r²SCAN+rVV10 predicts that an Ga3≡N• dangling bond near the SiO2/polar GaN interfaces (0.9 Å into the GaN from interface 2, the N face, (000-1), of GaN against SiO2, total charge 0, reaction: N-H + H′2 → N-H′ + HH′) (remark: one path at one site in one model; not checked against measurements) has an energy of the initial state relative to the neutral passivated site alone and H2 in the gas of -0.10 eV, an energy of the transition state relative to the neutral passivated site alone and H2 in the gas of 2.33 eV and an energy of the final state relative to the neutral passivated site alone and H2 in the gas of -0.10 eV. RPBE gives an O dangling bond with three Hf back bonds close to the interface of amorphous HfO2 on monolayer MoS2 (1.4 Å into the amorphous HfO2 from interface 2, total charge 0, reaction: O-H + H′2 → O-H′ + HH′) (remark: one path at one site in one model; not checked against measurements) an energy of the initial state relative to the neutral passivated site alone and H2 in the gas of 0.87 eV and an energy of the final state relative to the neutral passivated site alone and H2 in the gas of 0.87 eV. DFT-HSE06 predicts that a C dangling bond (backed by three Si) near the interface of Al2O3 on 4H-SiC(0001) (0.9 Å into the 4H-SiC from interface 2, the C face, (000-1), of 4H-SiC against Al2O3, total charge 0, reaction: C-H + H′2 → C-H′ + HH′) (remark: one path at one site in one model; this method missed its lab check) has an energy of the initial state relative to the neutral passivated site alone and H2 in the gas of 0.54 eV and an energy of the final state relative to the neutral passivated site alone and H2 in the gas of 0.53 eV. r²SCAN+rVV10 predicts that a three-Ga-backed N dangling-bond trap near the Al2SiO5-on-GaN(0001) interface (1.1 Å into the GaN from interface 2, the N face, (000-1), of GaN against Al2SiO5, total charge 0, reaction: N-H + H′2 → N-H′ + HH′) (remark: one path at one site in one model; not checked against measurements) has an energy of the initial state relative to the neutral passivated site alone and H2 in the gas of 1.07 eV, an energy of the transition state relative to the neutral passivated site alone and H2 in the gas of 2.59 eV and an energy of the final state relative to the neutral passivated site alone and H2 in the gas of 1.07 eV.